DFT results

At the rev-vdW-DF2 level, an ordered monolayer of the sulfonic acid C10H5F17O3S (R-SO3H → RSO3* + ½ H2, R = 1H,1H,2H,2H-perfluorodecyl) on unmodified aluminum (111) (2.42 molecules per nm², 1 per cell) (remark: not checked against measurements; a thicker slab binds a little more weakly) shows a reaction energy per molecule relative to the uncoated surface and gas-phase molecules (negative = favorable) of -2.61 eV and an area-normalized reaction energy with respect to the uncoated substrate and the vapor (negative values favorable) of -6.3 eV/nm². At the rev-vdW-DF2//r2SCAN+rVV10 level, the reaction AlMe2(OiPr) → AlMe(OiPr)* + Me* (dissociative adsorption) on uncovered Pt(111) surface (1.07 nm² cell) (remark: r2SCAN+rVV10 missed its lab check on barriers; a higher saddle may lie on the way; a lower path may exist; its electronic state is in doubt; the saddle covers only a later part of the step; the saddle covers only part of the step) shows an activation energy of the reverse reaction of 0.39 eV. At the r²SCAN level, an O atom (neighbours Ga at 1.85 Å (which has 4 O), Zn at 1.91 Å (3 O), Ga at 1.92 Å (3 O); 3.11 Å from the defect) at an O vacancy with two H 3.0 Å away (charge +1; as H2; the missing O was bonded to 1 Ga and 2 Zn; the metals nearest to the vacant site are Ga at 1.8 Å, Zn at 2.6 Å, Zn at 2.8 Å, In at 3.1 Å and Ga at 3.7 Å) in underdense amorphous InGaZnO4 of density 4.75 g/cm³ (remark: not checked against measurements; a learned potential made the glass; the structure isn't a minimum in HSE06; this form is never the stable one in HSE06) shows a ¹⁷O isotropic hfcc of -101 MHz, a principal ¹⁷O HFCC (smallest in magnitude) of -87.0 MHz, a ¹⁷O hyperfine coupling A_yy (intermediate-magnitude principal value) of -88.0 MHz and a principal value of A(¹⁷O) with the largest magnitude of -128 MHz. According to r2SCAN+rVV10, the Co_{i} defect in GaAlSb2 (P-4m2) (an ordered alloy) has a d_min(Co–Al), q = +1 of 2.59 Å. According to HSE06, an O vacancy with added H near the interface of monoclinic HfO2(001) on amorphous SiO2 (1.5 Å into the monoclinic HfO2 from interface 1) (remark: one site in one model; the defect moves or rebonds away from this site; the passivant doesn't stay bonded at the defect; its depth differs with its charge; not checked against measurements) has an E_bind of H (isolated-atom reference, positive = stable against loss of the atom), same charge +2 with and without the atom of 1.12 eV, a binding energy (positive if bound) relative to a free H atom (Fermi level at the VBM of monoclinic HfO2) of 5.05 eV and a binding energy (positive if bound) relative to a free H atom (Fermi level at mid-gap of monoclinic HfO2) of 2.20 eV. At the RPBE on r2SCAN geometries level, vacancy-assisted indium migration in Pd2Si (P-62m) (on Pd's site, paired with a vacancy of Pd, rich limits set by the pure elements or spontaneous vacancies, ignoring other compounds) (remark: the same calculation in r2SCAN missed its lab check; diffusion in real samples may be far faster) shows an activation energy of diffusion with equilibrium vacancies, Pd-rich of 2.33 eV and an activation energy of diffusion with equilibrium vacancies, Si-rich of 1.33 eV. According to RPBE at r2SCAN's lattice, the N_{P}–Va_{P} complex in cubic GaP (charge -1, C1 symmetry, local vibrational mode: the 2nd highest of 3) has a harmonic vibrational frequency (64-site supercell, single k-point) of 482 cm⁻¹. According to r2SCAN ΔSCF, a Ga atom (neighbours O at 1.84, 1.90 and 1.90 Å; H at 1.53 Å; nearest metal Ga at 3.00 Å; 1.53 Å from the defect) at interstitial H (charge -1; as H on metal; nearest metals Ga at 1.5 Å, Ga at 2.7 Å, Ga at 2.9 Å, In at 3.2 Å and Ga at 3.3 Å) in amorphous In-Ga oxide (In:Ga = 1:5) (remark: not checked against measurements; a learned potential made the glass; usually not the lowest form at this charge; includes a lasting rearrangement of the glass; without the cell's charged background, about 0.2 eV higher per unit of positive charge) has a Ga 2p core-level shift (CLS) from the mean Ga binding energy in the pristine film of 0.12 eV. According to rev-vdW-DF2, the band of the antisymmetric N-H stretch of weakly hydrogen-bonded NH2 bonded to Si (2 modes per cell) at the reacting site after the step N-H* + SiPh(OMe)3 → N-SiPh(OMe)2* + MeOH on β-Si3N4(0001) with 6.0 NH2 and 6.0 NH per nm² (1.5 nm² cell) (remark: such values missed their lab check in r2SCAN+rVV10; the product may have lower forms) has a harmonic freq. (intensity-weighted avg.) of 3482 cm⁻¹. At the HSE06 level, the Zn_{Al}–Va_{N} complex in 2H-AlN (charge -1, spin 1/2, about Cs symmetry, nucleus: N with 4 Al at 1.87 to 1.91 Å, 4.84 Å from the atom with the most spin, mean of 2 alike) shows an a_iso(¹⁴N) of 17.6 MHz, a ¹⁴N anisotropic hyperfine constant b (A∥ = a + 2b) of 1.63 MHz, a quadrupolar coupling constant C_Q for nitrogen-14 of 0.14 MHz, a η of 0.69, a local spin population from Voronoi analysis of 0.040 electrons and an atomic s spin population ρ_s (PAW sphere) of 0.006 electrons. According to r2SCAN+rVV10, one Sr atom on free-standing monolayer h-BN with a 21.8° tilt boundary of pentagons and heptagons, with N-N bonds (where it lands from below) (remark: this method missed its lab check) has an atom height above the monolayer mid-plane of -2.20 Å. At the PBEsol level, the band of the symmetric C-H stretch of CH3 bonded to Si (3 modes per cell) at the reacting site after the step O-H* + SiMe3(NMe2) → O-SiMe3* + HNMe2 on hydroxylated monoclinic ZrO2(001), with 7.5 bridging OH per nm² (1.1 nm² cell) (remark: the product may have lower forms) shows an average length of the stretching bonds of 1.104 Å. According to ωB97M-V//ωB97X-D3(BJ), the gas-phase dissociation NbCl4(NHtBu)⁺ → NbCl4⁺ + NHtBu (remark: not checked against measurements; the ion is at best metastable) has an E_diss at 0 K of 1.84 eV. At the r2SCAN-D4//ωB97X-D3(BJ) level, the reactant complex of the gas-phase protolysis NiCl2 + CH3C(O)OH → Ni(CH3C(O)O)Cl + HCl (triplet) (remark: not checked against measurements) shows a H_rel (298 K, separated reactants as zero) of -110.0 kJ/mol. According to rev-vdW-DF2, Al(CH3)3* → Al(CH3)2* + CH3* on Al-terminated Ni2Al3(10-11) (remark: the saddle has no imaginary mode on a rigid slab) has a d_TS(Al-C), breaking bond of 2.43 Å, a q_ads(TS), net Bader charge of -0.59 e and a zero-point energy contribution to the forward activation barrier of -0.01 eV. According to r²SCAN, CuZn (Pm-3m) (in shear on (112) along [-1-11], other stresses relaxed) has an interatomic distance of the Cu-Cu neighbours stretched most by the load at 6.1% strain in shear of 3.041 Å, an interatomic distance of the Cu-Cu neighbours stretched most by the load at 6.6% strain in shear of 3.051 Å, an interatomic distance of the Cu-Cu neighbours stretched most by the load at 7% strain in shear of 3.060 Å and an interatomic distance of the Cu-Cu neighbours stretched most by the load at 10.5% strain in shear of 3.134 Å. At the PBEsol on HSE06 geometries level, the Sr_{Hf}–Ta_{Hf} complex in HfO2 (Pca21) (charge 0, spin 1/2, about C1 symmetry, nucleus: Hf with 7 O at 2.02 to 2.25 Å, 2.08 Å from the atom with the most spin) (remark: this charge is never the stable one; the electron may be partly the host's own; the isotropic part lacks core polarization) shows an isotropic hyperfine coupling constant of ¹⁷⁷Hf of -18.2 MHz and a dipolar ¹⁷⁷Hf hyperfine coupling constant T (A∥ = a_iso + 2T) of -0.73 MHz. According to r²SCAN, Ni3Si (Pm-3m) (L12 structure, in shear on (111) along [11-2], other stresses relaxed) (remark: past the first instability in r2SCAN) has a d(Ni–Si) of the most stretched bond at shear strain γ = 7% of 2.529 Å, a d(Ni–Si) of the most stretched bond at shear strain γ = 10.5% of 2.573 Å, a d(Ni–Si) of the most stretched bond at shear strain γ = 14% of 2.620 Å, a d(Ni–Si) of the most stretched bond at shear strain γ = 14.9% of 2.633 Å, a d(Ni–Si) of the most stretched bond at shear strain γ = 15.8% of 2.645 Å and a d(Ni–Si) of the most stretched bond at shear strain γ = 17.5% of 2.670 Å. At the DD-PBE0 on HSE06 geometries level, the Hf_{Si}–S_{O} complex in alpha-quartz SiO2 (P3221) (charge +1, spin 1/2, about C1 symmetry, nucleus: O with 2 Si at 1.60 to 1.62 Å, 3.05 Å from the atom with the most spin, the lower in isotropic coupling's size of 2 such) shows an isotropic hyperfine parameter a for ¹⁷O of -3.00 MHz, an anisotropic ¹⁷O hyperfine coupling constant b (A∥ = a + 2b) of -3.54 MHz, an e²qQ/h for ¹⁷O of -5.44 MHz and a local spin population from Voronoi analysis of 0.019 electrons. At the HSE06 ΔSCF on r2SCAN+rVV10 geometries level, a Zn atom (in C2H5Zn; bonded to C, and to 2 S of the surface) of the adsorbed product of the step S-H* + ZnEt2 → S-ZnEt* + C2H6 on Ge(100)-(2×1), with one SH and one H on each dimer, and every SH on the same side of the row (coverage 0.78 per nm²) (remark: not checked against measurements; the product may have lower forms) shows a core-level Zn 2p3/2 binding-energy shift relative to Zn bonded to 2 C in gaseous ZnEt2 of -1.47 eV. According to RPBE on r2SCAN geometries, vacancy-assisted cadmium migration in Cu (Fm-3m) (on Cu's site, paired with a vacancy of Cu) (remark: not checked against measurements) has a migration barrier in all three dimensions of 0.68 eV, an energy of the highest solute–vacancy exchange transition state above the lowest-energy solute–vacancy pair of 0.35 eV and an impurity–vacancy binding energy (positive if attractive) of 0.23 eV. At the r2SCAN on HSE06 geometries level, the Ge_{Y}–Ge_{Y} complex in C-type Y2O3 (charge -1, spin 1/2, on the Y site with 6 O at a mean 2.28 Å and the Y site with 6 O at a mean 2.28 Å, about C1 symmetry, nucleus: O with 1 Ge at 1.84 Å and 3 Y at 2.35 to 2.44 Å, 1.84 Å from the atom with the most spin) (remark: this charge is never the stable one; in a test radical the isotropic part was over 25% off the all-electron value) shows an isotropic hyperfine parameter a for ¹⁷O of -58.2 MHz and an anisotropic ¹⁷O hyperfine coupling constant b (A∥ = a + 2b) of -13.9 MHz. At the HSE06 level, an O vacancy with added H and F near the interface of Al2O3 on GaN(0001) (0.8 Å into the amorphous Al2O3 from interface 1, the Ga face, (0001), of GaN against Al2O3) (remark: one site in one model; a metastable level; this method missed its lab check) shows an E_t − E_v (+1/0), GaN of 1.44 eV. At the HISS level, the Sn_{La} defect in hexagonal La2O3 (P-3m1) (net spin 1 μB at charge -2 and 0 μB at charge -3) (remark: one charge is never the lowest (negative U); the same atoms are lower as another defect; such barriers missed their lab check, and real ones can be far lower) shows a classical barrier for electron capture at charge state -2 (configuration-coordinate diagram) of 0.00 eV and a Marcus activation energy for electron capture by the defect in charge state -2 of 0.00 eV. According to PBEsol, interstitial H next to a vacancy of Zr in ZrSi2 (Cmcm) (remark: not checked against measurements) has a formation energy above that of the most favorable H site, at the Zr-rich extreme where the formation energy of a native defect falls to zero of 4.24 eV, a formation energy above that of the most favorable H site, at the Si-rich extreme where the formation energy of a native defect falls to zero of 0.00 eV and a formation energy relative to the most stable H site, at the midpoint of the chemical potential range of 1.50 eV. According to HSE06, the Ca_{Ga}–Fe_{Ga} complex in wurtzite GaN (P63mc) (charge +1, spin 5/2, about Cs symmetry, nucleus: Ga with 4 N at 1.92 to 1.97 Å, 5.29 Å from the atom with the most spin) (remark: the ground state is unsure) has an e²qQ/h for ⁶⁹Ga of 22.1 MHz, a η of 0.34, a local spin population from Voronoi analysis of -0.007 electrons, an atomic s spin population ρ_s (PAW sphere) of -0.005 electrons, a p-projected spin magnetization within the atom's PAW sphere of -0.010 electrons and an atomic d spin population ρ_d (PAW sphere) of 0.008 electrons. According to rev-vdW-DF2//r2SCAN+rVV10, the removal of one surface atom as NF3(g) on initially bare HfN(100), after adsorbing 7.4 F per nm² (0.81 nm² cell) (remark: not checked against measurements; an upper bound; r2SCAN+rVV10's magnetism here may be an artefact) has a lowest removal energy found among the sites, with any ligands supplied by the surface of 16.39 eV. According to PBEsol ΔSCF on r2SCAN+rVV10 geometries, a surface Mg atom (bonded to 5 O, and to I of the adsorbate; level with the adsorbate-free surface's top heavy atom; one of 2 alike) beside intact adsorbed SiH2I2 on bare MgO(100) (coverage 0.71 per nm²) (remark: its lab check passed, but had no case like this; its calibration, in a metal, may not carry over) has a Mg 2p3/2 binding energy (referenced to the vacuum level of the adsorbate-free surface, calibrated to one measured line) of 53.69 eV. At the optB88-vdW//rev-vdW-DF2 level, the C2 adsorbate on the CoAl(110) slab with mixed Al–Co termination and a pre-existing Al adlayer of 14.3 atoms/nm² (0.91 nm² cell) (remark: the same calculation in rev-vdW-DF2 missed its lab check on clean surfaces; an adsorbed state may be short-lived) shows a formation energy w.r.t. CH4(g) + H2(g) of 3.65 eV. According to LC-ωPBE-D3(BJ)/SMD//B3LYP-D4, Si(SiH3)(OH)2-H + H2O (aqueous Si–H cleavage, H3PO4-assisted, Si cluster model) (3 further explicit waters, etchant at 1 mol/L, associative path) (remark: this method missed its lab check) has a maximum Gibbs energy rise from the reactants or any minimum to a later transition state at 25 °C of 91.2 kJ/mol and a log10(k_Eyring/s⁻¹) per bond at 25 °C with 1 mol/L etchant of -3.2. At the PBE0-D3(BJ)/SMD//B3LYP-D4 with 12 explicit outer waters level, the aqueous equilibrium [Ce(C3H3O4)(OH)(H2O)6]²⁺ ⇌ [Ce(C3H2O4)(OH)(H2O)4]⁺ + 2 H2O + H⁺ (ligand, in any protonation state: malonate) (remark: the same calculation in ωB97M-V/SMD missed its lab check; the method's mean absolute error on like measurements is 2.2 log units) shows an acidity constant pK_a at 25 °C of -1.3. At the ωB97X-D3(BJ) level, gaseous SbMe2(NHtBu)⁻ (doublet, anion of: (tert-butylamido)dimethylantimony) (remark: the ion is at best metastable) shows a highest Hirshfeld spin density on any one methyl ligand of 0.15 and a Hirshfeld spin population on the tert-butylamino group of 0.26.